Simulation summary

Formula & Space group & Theory & Formation energy referenced to the Cm phases of InGa$_2$As$_2$Sb and InAl$_2$As$_2$Sb [meV atom⁻¹] \\
\hline
Al1 As4 Ga3 In2 Sb2 & Cm & PBE0+SOC & 7.493 \\
Al1 As2 Ga1 In1 Sb1 & Cm & r2SCAN+SOC & 8.651 \\